Q: What does r2SCAN give for the Zr-Co compound Zr2Co (space group I4/mcm)?
A: The g(EF) is 0.85 per eV per atom.

Q: What does r2SCAN give for the Sc-Au-Zn-In compound ScAuZnIn (space group F-43m)?
A: The g(EF) is 0.28 per eV per atom.

Q: What does r2SCAN+rVV10 give for the barium strontium aluminum oxide Ba2SrAlO (space group P4/mmm)?
A: The g(EF) is 0.35 per eV per atom.

Task: estimate the r2SCAN result for the yttrium rhodium oxide Y3RhO (space group Cmcm).
Answer: g(EF) 0.64 per eV per atom

Q: What does r2SCAN give for ScCoSi2 (space group Immm)?
A: The g(EF) is 0.36 per eV per atom.

Task: estimate the r2SCAN result for HfTi2Ge (space group Cmcm).
Answer: g(EF) 0.69 per eV per atom

Task: estimate the r2SCAN result for the Na-Pt-Pb compound NaPtPb2 (space group Cmcm).
Answer: g(EF) 0.33 per eV per atom

Q: What does r2SCAN give for Sr2RhZn3Ge4 (space group P-4m2)?
A: The g(EF) is 0.46 per eV per atom.